{"compound": "interstitial C near the interface of SiO2 on the polar faces of 4H-SiC", "system": "2.2 Å into the amorphous SiO2 from interface 2, the C face, (000-1), of 4H-SiC against SiO2, bonded to 2 O + 1 Si at charge +2, bonded to 1 O + 2 Si at charge -2", "method": "TASK", "remark": "one site in one model; includes a wider rearrangement of the stack; the same calculation in HSE06 missed its lab check", "(+2/0) charge transition level above the VBM of 4H-SiC [eV]": 0.21}